First-principles data

| Compound | Space group | Method | net magnetization [μB/atom] |
|---|---|---|---|
| LaSn$_2$ | Cmmm | PBE | 0.00 |
| BPO$_3$F$_2$ | Cc | r2SCAN | 0.00 |
| RbSbO$_2$ | C2/c | r2SCAN | 0.00 |
| Au$_3$VTe$_4$ | P-43m | r2SCAN | 0.00 |
| Tl$_3$InMo$_2$O$_8$ | P1 | r2SCAN+rVV10 | 0.00 |
| Nb2SnSb3 | Fmm2 | r2SCAN+rVV10 | 0.00 |
| Sc$_2$TcAu | Fm-3m | LDA | 0.00 |
| Co3InSnS2 | R-3m | r2SCAN | 0.00 |